Computed values

According to r²SCAN + SOC, HgIn2SnBr4 (C2/m, monoclinic) has a r2SCAN band gap with spin-orbit coupling of 1.03 eV.